DFT-r2SCAN run on rhombohedral GaLu3O6 (gallium lutetium oxide) in R3 finished: volume = 13 Å³ per atom